Within r2SCAN+rVV10, MgGa2Te2Se2 (P1, No. 1) is found to have a computed E_gap of 2.10 eV. Rb2NiSnBr6 (Fm-3m) was studied in r2SCAN+U+rVV10, where its Ni-site μ_spin magnitude (incl. SOC) equals 1.55 μ_B. LaAuBi2 (I4/mmm, No. 139) was studied in r2SCAN+rVV10, where its Au–Bi nearest-neighbor distance equals 2.96 Å, its shortest Bi–Bi bond length equals 3.30 Å and its La–Bi nearest-neighbor distance equals 3.35 Å. Within r²SCAN, KLiZnO2 (C2/m, No. 12) is found to have an electron effective mass along b of 0.36 m_e, a me* (15° from [001]) of 0.42 m_e and an electron eff. mass (15° off the (100) normal) of 0.47 m_e. Ti4AlN2 (Cmcm, No. 63) was studied in r²SCAN, where its volume equals 12.5 Å³ per atom. Within r²SCAN, Ce2Pt7Si4 (Pnma, No. 62) is found to have a bandgap calculated with spin–orbit coupling (SOC) of 0.00 eV. Within r²SCAN, Sr2Pd2Ag (Immm, No. 71) is found to have a N(EF) of 0.30 per eV per atom. Y3Ag4InS8 (R-3m, No. 166) was studied in HSE, where its computed E_gap equals 0.65 eV.